Computed values

crystal & space group & system & theory & result \\
\hline
trirutile NiTa$_{2}$O$_{6}$ & - & Ru$_{Ni}$, 1 in every 4 substituted & PBEsol+DMFT & highest long-lived on-site d-electron moment in the paramagnetic (PM) phase 1.868 μ_B; maximum equal-time d-shell moment 1.909 μ_B \\
monoclinic BaCu$_{4}$P$_{2}$ & P2/m & - & TASK & average DOS within approximately ±0.4 eV of the Fermi level 0.320 states/eV per atom \\
Hf6ZrCN6 & R3m & - & PBEsol & average DOS within approximately ±0.4 eV of the Fermi level 0.272 states/eV per atom \\
Ti4InGeN2 & P-6m2 & (11-20) surface, 4.5 Å film & HSE06 & E$_{vac}$ − E$_{F}$ 3.50 eV \\
tetragonal LaCoNiAs$_{2}$ & I$\bar{4}$m2 & - & PBEsol & heat of formation -0.81 eV/atom \\
rhombohedral SnGe$_{4}$Se$_{2}$Te$_{3}$ & R3m & - & HSE06 & theoretical E$_{g}$ 0.28 eV \\
trigonal Co$_{2}$NiCu$_{3}$ & P3m1 & - & PBEsol & average volume per atom 10.9 Å3/atom \\
tetragonal PdSe & P4$_{2}$/mmc & As$_{Se}$, 12.5% As substitution & PBEsol & average DOS within approximately ±0.4 eV of the Fermi level 0.471 states/eV per atom \\